orthorhombic Co₄Ni (Immm), under biaxial strain of +1.2% in the (100) plane by r2SCAN meta-GGA -> volume 11 Å³/atom
monoclinic In₂N₄ScY (C2/m), under biaxial strain of +1.2% in the (001) plane by r²SCAN+rVV10 -> volume 13 Å³/atom
trigonal CN₅Nb₆ (P3̄m1) by mBEEF -> volume 11 Å³/atom
Nb3MoW (Cmcm) by r2SCAN meta-GGA -> volume 17 Å³/atom
triclinic Al₂BeSeTe₃ (P1), +1.5% [100] uniaxial strain by DFT (PBEsol) -> volume 27 Å³/atom
HfTiZr6Pd4 (I4mm) by r²SCAN+SOC -> volume 19 Å³/atom
trigonal Bi₂CaO₆ (P3̄1m), under biaxial strain of +0.5% in the (0001) plane by BLYP+D3(BJ) (remark: doubtful: it relaxed to a cell whose proportions differ from the given one's by over 8%) -> volume 15 Å³/atom
rhombohedral BeCs₂P₂Rb₂ (R3̄m) by DFT (PBEsol) -> volume 37 Å³/atom